* CsRbSe [F-43m]: DFT (PBE) magnetic moment 0.00 μB per atom